First-principles data

We ran r2SCAN+rVV10 on the hexagonal aluminum diboride (0001)/cubic scandium monosulfide (100) interface and found that its work of separation is 2.36 J m-2, its smallest cross-interface atomic separation is 2.42 angstrom and its work function difference (AlB₂ minus ScS) is 2.74 eV. When the perovskite Ti₃AlN (100)/fcc copper (100) interface is calculated with r2SCAN+rVV10, the work of separation is 3.33 J m-2, the smallest cross-interface atomic separation is 2.40 angstrom and the work function difference (Ti₃AlN minus Cu) is -0.282 eV. When the rhombohedral molybdenum diboride (011̄2)/titanium disilicide (021) (Cmcm) interface is calculated with r2SCAN+rVV10, the work of separation is 2.93 J m-2, the smallest cross-interface atomic separation is 2.10 angstrom and the work function difference (MoB₂ minus TiSi₂) is -0.681 eV. When the L12 HfIr₃ (100)/tetragonal CdZnTe₂ (001) [zincblende (100)] interface is calculated with r2SCAN+rVV10, the smallest cross-interface atomic separation is 2.49 angstrom and the interfacial dipole shift is 0.430 eV. We ran r2SCAN meta-GGA on tetragonal Sc₄PdPt₂ intermetallic (space group I4/mmm) and found that its compression modulus is 114 GPa. When the chalcopyrite CuBS₂ (110)/hexagonal potassium arsenide (101̄1) heterojunction is calculated with r2SCAN+rVV10 with HSE06 band edges, the ΔE_v (CuBS₂ relative to K₃As) is -1.50 eV and the ΔE_c (CuBS₂ relative to K₃As) is 0.506 eV. When the orthorhombic distrontium silicide (001)/tetragonal PrSF (001) interface is calculated with r2SCAN+rVV10, the work of separation is 0.758 J m-2, the smallest cross-interface atomic separation is 2.86 angstrom and the interfacial dipole shift is -1.76 eV. When the cubic dititanium carbide (100)/fcc rhodium (100) interface is calculated with r2SCAN+rVV10, the work of separation is 4.86 J m-2, the smallest cross-interface atomic separation is 2.03 angstrom and the work function difference (Ti₂C minus Rh) is -1.23 eV.